DFT results

The (100) surface of CaHOF (space group Pmn21) (5.3 Å film) was studied in r²SCAN+rVV10, where its ionization energy equals 5.34 eV.
a (100)-oriented Hf₂PdSi₂ surface (space group C2/m) (film 13.4 angstroms in thickness) was studied in r²SCAN, where its surface energy equals 2.15 J/m2.
The (100) surface of TiWCu (space group P4/nmm) (7.8 Å film) was studied in vdW-DF, where its work function equals 3.36 eV.
Within PBEsol+D3(BJ), a (100)-cut slab of CsHSe (thickness: approx. 10 Å, indexing: ordered cell) is found to have an electron affinity of 0.97 eV.
Sodium replacing calcium (12-fold site) in Ca₃Pd₉B₂Sn (space group P3̄m1) (on 1 of 6 sublattice sites) was studied in WC (remark: doubtful: it includes the strain energy of another functional's geometry), where its substitution energy equals 1.93 eV.
Ti4Ta4C7N (space group Fdd2) (far pair) was studied in r²SCAN+SOC, where its density of states within about 0.4 eV of the Fermi level equals 0.284 states/eV per atom.
Te substituting for S in Be2Zn3SSe4 (space group I-4m2) (1 in 5) was studied in GGA-PBEsol, where its substitution energy equals 1.23 eV.
a (112̄0)-oriented B₄P₂AsSb surface (space group R3m) (film 6.7 angstroms in thickness) was studied in HSE, where its ionization energy equals 5.59 eV.
Within WC, a neutral La vacancy (next to 10 La, 3 Sb and 2 Sn) in La10Sn3Sb3 (space group P-62m) (32-atom cell) is found to have a density of states within about 0.4 eV of the Fermi level of 1.046 states/eV per atom.
A neutral nickel-site vacancy (site 5 of 5) in MoFeNi₁₄ (space group P4/mmm) (32 atoms per supercell) was studied in GGA-PBEsol, where its density of states within about 0.4 eV of the Fermi level equals 1.393 states/eV per atom, its spin polarisation near the Fermi level equals -32.43 %, its net spin moment of the cell equals 15.79 μB and its largest spin moment on one atom equals 2.937 μB.
A neutral fluorine-site vacancy (5-fold site) in Rb₂CuF₅ (space group P4/mmm) (32 atoms per supercell) was studied in GGA-PBEsol, where its net spin moment of the cell equals 1 μB and its largest spin moment on one atom equals 0.938 μB.
MgCdZn₂SeS₃ (space group Cm) was studied in SOGGA (remark: doubtful: it includes the strain energy of another functional's geometry), where its energy of formation equals -0.78 eV/atom.
Within MS0, the (100) surface plane of NbAsO₅ (niobium oxide arsenate) (space group P4/n) (film 13.2 angstroms in thickness) (remark: doubtful: it includes the strain energy of another functional's geometry) is found to have a surface energy of 1.01 J/m2.
Ba₂SnTeS₆ (space group Pmn2₁) was studied in r²SCAN, where its hole mass (harmonic mean over directions) equals 0.835 m_e and its median energy of the optical transitions equals 4.393 eV.
Within r²SCAN, Zr₂NbIn (space group P4/mmm) is found to have a volume of 21.3 Å³/atom.
Within r²SCAN, AgIn4AlSe8 (space group P-42m) is found to have a lattice constant a of 5.838 Å and a lattice constant c of 11.71 Å.